DFT results

crystal; space group; method; remark; result
Cu3ZnF8; P1; r2SCAN shifted to the HSE06 gap; -; calculated offset of the absorption onset above the band gap 0.06 eV
Fe0.7B0.24W0.06 metallic glass; -; r²SCAN; "a learned potential made the glass; the density missed its lab check"; "modulus of elasticity in tension 187.498 GPa; mean coordination by solid-angle shells 12.090; mean bond length by solid-angle shells 2.467 Å"